Q: What does DFT-PBEsol give for Zn5SeS3Te (Cm)?
A: The hole mass (harmonic mean over directions) is 0.423 m_e, the shear modulus (Hill average) is 30.82 GPa, the Young's modulus (Hill average) is 80.37 GPa, the highest zone-centre vibration of the computed cell is 323.3 cm⁻¹, the energy of mixing from Zn5Se4Te and Zn5S4Te in the Imm2 structure is 3.410 meV/atom and the Poisson's ratio (Hill average) is 0.304.